DFT results

Compound; Space group; System; Functional; Remark; Result; expt.
2-manganese tetraphosphide; -; -; r²SCAN; -; "energy above hull 0.0 meV/atom; cohesive energy 3.70 eV/atom; density 4.10 g/cm³"; density = 4.065 g/cm³ (triclinic 2-layer (2L), 298 K, X-ray density)
fischesserite Ag3AuSe2; -; Ag interstitial (Ag_i), growth conditions giving the lowest defect formation energy; r2SCAN with HSE06 band edges; -; "formation energy with Fermi level at valence band top (charge +1) -0.08 eV; formation energy with Fermi level at valence band top (charge 0) 0.80 eV"; -
HgCd3Te4; P-43m; (110) surface, ending in Cd2Te2 over HgCdTe2, from the bulk band edges; r2SCAN+rVV10; -; electron affinity 4.65 eV; -
Ag2HgGeS4; I-42m; Hg-on-Ge antisite (Hg_Ge); HSE; -; "transition level above valence band (-1/-2) 0.68 eV; transition level below conduction band (-1/-2) 0.54 eV"; -
Hf3ZrO8; P-1; (102) surface, ending in 4 O over 2 O, from the bulk band edges; r²SCAN; -; electron affinity 1.83 eV; -
YGaS3; Ama2; interstitial S, in the growth that favours it most; r2SCAN+rVV10 with HSE06 band edges; further charges may be stable; "formation energy with Fermi level at valence band top (charge 0) 0.39 eV; formation energy with Fermi level at valence band top (charge -2) 4.42 eV"; -
NaTl2F3; Immm; -; HSE; -; computed layer band gap 2.41 eV; -
Ag2HgGeSe4; I-42m; (001) surface, ending in half a plane of Ag over 2 Se; r2SCAN+rVV10; -; outer atoms move out from slab middle (Ag) -1.29 Å; -
CsNbB2O6; Pmn21; (110) surface, outermost layer B, subsurface 2 O, from the bulk band edges; HSE; -; ionization energy 7.16 eV; -
Ho2ZnS4; Pnma; (110) surface, outermost layer 2 S, subsurface ZnS2, from the bulk band edges; HSE; 4f levels left out; ionization energy 7.08 eV; -
KScO2; R-3m; O interstitial (O_i), growth conditions giving the lowest defect formation energy; r2SCAN with HSE06 band edges; further charges may be stable; formation energy with Fermi level in mid gap 2.84 eV; -
alpha-quartz SiO2; P3221; C on O's site next to Hf on Si's site; HSE; "C_O–Hf_Si(+1) may not be converged; the host may rearrange around C_O–Hf_Si(+1)"; binding energy (positive if they attract) (C_O(+1) + Hf_Si(0) → C_O–Hf_Si(+1)) 0.92 eV; -